Simulation summary

O-covered TiN(111) (1 ML O in the sites the next N layer would occupy), 1/3 of the O carrying H, full inhibitor layer of bis(dimethylamino)dimethylsilane (bound by SiMe2(NMe2)2 + H* → SiC4H12N* + C2H7N), 1.62 nm² cell, 1.8 molecules per nm² by r²SCAN+rVV10 (remark: sensitive to the site; some protons have moved; this layer may not form) → diameter of the largest gap after removing the most weakly bound molecule 6.5 Å, van der Waals surface coverage 0.78, largest opening diameter 3.2 Å, mean vertical distance from the surface to the molecules' topmost atoms 3.9 Å
bare Cu(111), full inhibitor layer of phenol (bound by phenol → C6H5O* + ½ H2), 1.48 nm² cell, 4.7 molecules per nm² by r²SCAN+rVV10 (remark: the full layer is bonded otherwise than a lone molecule) → diameter of the largest gap after removing the most weakly bound molecule 2.6 Å, van der Waals surface coverage 0.94, largest opening diameter 1.5 Å, mean vertical distance from the surface to the molecules' topmost atoms 6.6 Å